Calculated properties

According to HISS, B1 AlP has a highest zone-centre vibration of the computed cell of 294.8 cm⁻¹.
According to BEEF-vdW, palladium platinum germanide (Pd2Pt2Ge) (Pm, #6) has a volume of 16.7 Å³ per atom.
At the r²SCAN level, the Co-Ni compound Co2Ni (P-3m1, #164) shows a lattice constant a of 2.463 Å, a lattice constant c of 6.062 Å, a density of 9.204 g/cm³, a mean distance to the nearest neighbour of 2.453 Å and a mean distance from Co to its 12 nearest neighbours of 2.464 Å.
At the MACE-MPA-0 (machine-learned potential) level, Ga1 In3 N3 Sb1 (Pmm2, #25) shows a shear modulus (Hill average) of 31.82 GPa, a Young's modulus (Hill average) of 84.84 GPa, a Poisson's ratio (Hill average) of 0.333, a longitudinal speed of sound in a polycrystal of 4.374 km/s, a transverse speed of sound in a polycrystal of 2.188 km/s and an elastic Debye temperature of 278.6 K.
At the LAK level, As1 Cu1 O4 (I-4, #82) shows a theoretical smallest direct gap of 1.305 eV.
At the r²SCAN+D3(BJ)-ATM level, K2TlInO4 (P2/m) (remark: doubtful) shows a hole mass (harmonic mean over directions) of 1.367 m_e.
According to LAK, barium magnesium silicide (BaMgSi) (P4/nmm, #129) has an energy of formation of -0.40 eV per atom.
According to GGA-PBEsol, strontium calcium gold arsenide (SrCaAuAs) (F-43m, #216) has a lowest optical phonon at the zone centre (negative if imaginary) of 64.37 cm⁻¹.